CCHC(O)CHCC_ads on molybdenum (110)
functional: rev-vdW-DF2
shortest bond from adsorbate C to surface Mo: 2.03 Å
shortest bond from adsorbate O to surface Mo: 2.08 Å
longest C-C bond length within the adsorbate: 1.46 Å
C-H bond length within the adsorbate: 1.09 Å
C-O bond length within the adsorbate: 1.38 Å

CHCHCHCHCC adsorbed on Mo/N-terminated β-Mo2N(001)
functional: rev-vdW-DF2
shortest bond from adsorbate C to surface Mo: 2.10 Å
longest C-C bond length within the adsorbate: 1.45 Å